orthorhombic AgLiF$_{2}$ (Pmn2$_{1}$, no. 31) was studied in LDA, where its heat of formation equals -2.21 eV atom⁻¹.